At the r2SCAN level, rhombohedral Al3F12K2Tl in #166 shows an electrons per atom (filled shells, K 3p) of 6.0, a band centre from the valence band top (filled shells, K 3p) of -11.69 eV, an electrons per atom (filled shells, Tl 6s) of 1.8, a band centre from the valence band top (filled shells, Tl 6s) of -1.51 eV, an electrons per atom (filled shells, Tl 6p) of 0.4 and a band centre from the valence band top (filled shells, Tl 6p) of -3.66 eV.
According to r2SCAN, cubic LaMgSrZn in #216 has an electrons per atom (filled shells, La 5d) of 3.0, a band centre from the Fermi level (filled shells, La 5d) of -1.23 eV, an electrons per atom (filled shells, La 4f) of 0.1, a band centre from the Fermi level (filled shells, La 4f) of -0.57 eV, an electrons per atom (filled shells, Zn 3d) of 10 and a band centre from the Fermi level (filled shells, Zn 3d) of -7.00 eV.
At the r²SCAN+U level, monoclinic Cl8Na2NpPu in #10 shows an electrons per atom (filled shells, Np 6d) of 1.6, an electrons per atom (filled shells, Np 5f) of 4.2, a band centre from the valence band top (filled shells, Np 5f) of -0.39 eV, an electrons per atom (filled shells, Pu 6d) of 1.7, an electrons per atom (filled shells, Pu 5f) of 5.2 and a band centre from the valence band top (filled shells, Pu 5f) of -1.06 eV.
According to r²SCAN+rVV10, orthorhombic C6H2K2N2O4 in #62 has an electrons per atom (filled shells, N 2p) of 3.7, a band centre from the valence band top (filled shells, N 2p) of -3.82 eV, an electrons per atom (filled shells, H 1s) of 0.7 and a band centre from the valence band top (filled shells, H 1s) of -6.10 eV.
At the r2SCAN level, La2Ag2O2TeS in P4mm shows an electrons per atom (filled shells, Ag 4d) of 9.9, a band centre from the valence band top (filled shells, Ag 4d) of -4.12 eV, an electrons per atom (filled shells, La 5d) of 1.3, a band centre from the valence band top (filled shells, La 5d) of -3.66 eV, an electrons per atom (filled shells, La 4f) of 0.2 and a band centre from the valence band top (filled shells, La 4f) of -2.77 eV.
According to r2SCAN, Sc8C3OS3 in R-3m has an electrons per atom (filled shells, S 3p) of 4.8 and a band centre from the Fermi level (filled shells, S 3p) of -4.90 eV.
At the r²SCAN+rVV10 level, triclinic C8H12CdCl2N6O6 in #2 shows an electrons per atom (filled shells, Cd 4d) of 10, a band centre from the valence band top (filled shells, Cd 4d) of -6.57 eV, an electrons per atom (filled shells, C 2p) of 2.4, a band centre from the valence band top (filled shells, C 2p) of -5.72 eV, an electrons per atom (filled shells, O 2p) of 4.6 and a band centre from the valence band top (filled shells, O 2p) of -3.79 eV.
At the r²SCAN+U level, rhombohedral BiNi4O8 in #148 shows an electrons per atom (filled shells, Bi 6s) of 1.2, a band centre from the Fermi level (filled shells, Bi 6s) of -9.63 eV, an electrons per atom (filled shells, Bi 6p) of 1.1, a band centre from the Fermi level (filled shells, Bi 6p) of -5.17 eV, an electrons per atom (filled shells, Ni 3d) of 8.1 and a band centre from the Fermi level (filled shells, Ni 3d) of -3.48 eV.
According to r2SCAN, tetragonal AuIrSn4 in #123 has an electrons per atom (filled shells, Ir 5d) of 8.2, a band centre from the Fermi level (filled shells, Ir 5d) of -3.03 eV, an electrons per atom (filled shells, Au 5d) of 9.6, a band centre from the Fermi level (filled shells, Au 5d) of -5.67 eV, an electrons per atom (filled shells, Sn 5s) of 1.5 and a band centre from the Fermi level (filled shells, Sn 5s) of -7.63 eV.
According to r2SCAN, Pd2AgSn in Fm-3m has an electrons per atom (filled shells, Sn 5p) of 2.8 and a band centre from the Fermi level (filled shells, Sn 5p) of -3.82 eV.
According to r2SCAN, K4UO5 in P-1 has an electrons per atom (filled shells, O 2p) of 4.8 and a band centre from the valence band top (filled shells, O 2p) of -1.45 eV.
According to r²SCAN+rVV10, C12H30IN6NaO6 in R-3 has an electrons per atom (filled shells, C 2p) of 2.6, a band centre from the valence band top (filled shells, C 2p) of -5.30 eV, an electrons per atom (filled shells, O 2p) of 4.8, a band centre from the valence band top (filled shells, O 2p) of -3.59 eV, an electrons per atom (filled shells, N 2p) of 4.0 and a band centre from the valence band top (filled shells, N 2p) of -4.63 eV.
According to r2SCAN, rhombohedral Mg4PdPt2 in #166 has an electrons per atom (filled shells, Pd 4d) of 9.6, a band centre from the Fermi level (filled shells, Pd 4d) of -2.99 eV, an electrons per atom (filled shells, Pt 5d) of 9.5 and a band centre from the Fermi level (filled shells, Pt 5d) of -3.17 eV.
According to r2SCAN, cubic LiPuRhRu in #216 has an electrons per atom (filled shells, Rh 4d) of 8.2 and a band centre from the Fermi level (filled shells, Rh 4d) of -3.02 eV.
According to r2SCAN, monoclinic Ag7In2Sn2 in #12 has an electrons per atom (filled shells, Ag 4d) of 9.8, a band centre from the Fermi level (filled shells, Ag 4d) of -5.08 eV, an electrons per atom (filled shells, In 5s) of 1.4, a band centre from the Fermi level (filled shells, In 5s) of -5.52 eV, an electrons per atom (filled shells, In 5p) of 2.3 and a band centre from the Fermi level (filled shells, In 5p) of -3.23 eV.
At the r2SCAN level, tetragonal Au4La3Y in #123 shows an electrons per atom (filled shells, Au 5d) of 9.6 and a band centre from the Fermi level (filled shells, Au 5d) of -4.89 eV.
At the r2SCAN level, hexagonal Al3Cu2MnTi3 in #189 shows an electrons per atom (filled shells, Al 3p) of 2.6 and a band centre from the Fermi level (filled shells, Al 3p) of -3.02 eV.
At the r2SCAN level, orthorhombic Co2MoRh in #38 shows an electrons per atom (filled shells, Mo 4d) of 5.3, a band centre from the Fermi level (filled shells, Mo 4d) of -3.18 eV, an electrons per atom (filled shells, Co 3d) of 7.7, a band centre from the Fermi level (filled shells, Co 3d) of -2.38 eV, an electrons per atom (filled shells, Rh 4d) of 8.2 and a band centre from the Fermi level (filled shells, Rh 4d) of -3.51 eV.
At the r2SCAN level, orthorhombic Ge5La2Mn3 in #72 shows an electrons per atom (filled shells, La 5d) of 2.3, a band centre from the Fermi level (filled shells, La 5d) of -2.79 eV, an electrons per atom (filled shells, La 4f) of 0.2, a band centre from the Fermi level (filled shells, La 4f) of -1.73 eV, an electrons per atom (filled shells, Mn 3d) of 5.6 and a band centre from the Fermi level (filled shells, Mn 3d) of -2.95 eV.
According to r²SCAN+U, tetragonal CdCl6MgMn in #102 has an electrons per atom (filled shells, Cd 4d) of 10, a band centre from the valence band top (filled shells, Cd 4d) of -7.04 eV, an electrons per atom (filled shells, Mn 3d) of 5.2, a band centre from the valence band top (filled shells, Mn 3d) of -2.57 eV, an electrons per atom (filled shells, Cl 3p) of 5.7 and a band centre from the valence band top (filled shells, Cl 3p) of -2.02 eV.
According to r2SCAN, tetragonal AlSiZr4 in #97 has an electrons per atom (filled shells, Zr 4d) of 3.1, a band centre from the Fermi level (filled shells, Zr 4d) of -1.19 eV, an electrons per atom (filled shells, Al 3p) of 2.4, a band centre from the Fermi level (filled shells, Al 3p) of -2.06 eV, an electrons per atom (filled shells, Si 3p) of 3.1 and a band centre from the Fermi level (filled shells, Si 3p) of -2.61 eV.
At the r2SCAN level, rhombohedral Au12Cu6Pd in #148 shows an electrons per atom (filled shells, Pd 4d) of 9.5, a band centre from the Fermi level (filled shells, Pd 4d) of -2.33 eV, an electrons per atom (filled shells, Cu 3d) of 9.8, a band centre from the Fermi level (filled shells, Cu 3d) of -2.41 eV, an electrons per atom (filled shells, Au 5d) of 9.7 and a band centre from the Fermi level (filled shells, Au 5d) of -4.60 eV.
According to r2SCAN, Ba5Bi5O13 in C2 has an electrons per atom (filled shells, Ba 5p) of 5.9, a band centre from the valence band top (filled shells, Ba 5p) of -12.33 eV, an electrons per atom (filled shells, Bi 6s) of 1.5, a band centre from the valence band top (filled shells, Bi 6s) of -9.13 eV, an electrons per atom (filled shells, Bi 6p) of 1.5 and a band centre from the valence band top (filled shells, Bi 6p) of -4.27 eV.
At the r²SCAN+rVV10 level, BaAu2SnS4 in C2221 shows an electrons per atom (filled shells, Sn 5p) of 2.0, an electrons per atom (filled shells, S 3p) of 4.8 and a band centre from the valence band top (filled shells, S 3p) of -3.28 eV.